Calculated properties

- AlInAs2 (Ima2), neutral Al_As defect (next to 1 Al and 3 In), 32-atom cell: r2SCAN+rVV10 (remark: doubtful: the moment doesn't fit the electron count, so bands are partly filled on this k-mesh) total magnetic moment per cell 0.666 μB, largest atomic spin magnetic moment 0.069 μB
- GeSi2N4 (Cc), Sb_Ge defect, 1 in 4: DFT-PBEsol total magnetic moment per cell 0.926 μB, largest atomic spin magnetic moment 0.161 μB
- BaBrI, neutral V_Br defect in a sheet, 36-atom cell: DFT-PBEsol total magnetic moment per cell 1 μB, largest atomic spin magnetic moment 0.023 μB
- SnGeSiN4 (Pm), Al_Sn defect (site 1 of 2), 1 in 4: DFT-r2SCAN (remark: doubtful) total magnetic moment per cell 1 μB
- Y2Nb2N4SeS (P-6m2), C substituting for N (3-fold site), 25% C: WC (remark: doubtful) total magnetic moment per cell 0.344 μB, largest atomic spin magnetic moment 0.129 μB
- sphalerite (ZnS), Ag_Zn defect, 25% Ag: rSCAN (remark: doubtful) total magnetic moment per cell 0.309 μB, largest atomic spin magnetic moment 0.071 μB
- BaZrO3 (Cmmm), neutral Zr vacancy, under +0.8% of biaxial strain in the (110) plane, 30-atom cell: DFT-PBEsol total magnetic moment per cell 4 μB, largest atomic spin magnetic moment 0.434 μB
- SiGe (R3m), Mn substituting for Si (next to 1 Ge and 3 Si), under +2.4% of biaxial strain in the (0001) plane ({111} on the underlying cubic axes), 6.25% Mn: DFT-PBEsol total magnetic moment per cell 3.009 μB, largest atomic spin magnetic moment 2.954 μB
- In3GaO6 (R3), Mg substituting for Ga, 1 in 4: DFT-PBE (remark: doubtful: the moment doesn't fit the electron count, so bands are partly filled on this k-mesh) total magnetic moment per cell 0.568 μB, largest atomic spin magnetic moment 0.036 μB
- CaFCl (P4/nmm), neutral V_Cl defect, under +0.75% of biaxial strain in the (001) plane, 24-atom cell: DFT (LDA) (remark: doubtful) total magnetic moment per cell 1 μB
- Al2O3 (R-3), neutral Al vacancy (site 1 of 3), 70-atom cell: DFT-r2SCAN total magnetic moment per cell 3 μB, largest atomic spin magnetic moment 0.320 μB
- MgZn2O3 (P3m1), N substituting for O (next to 3 Mg and 1 Zn), 8.33% N: DFT-PBE total magnetic moment per cell 0.999 μB, largest atomic spin magnetic moment 0.450 μB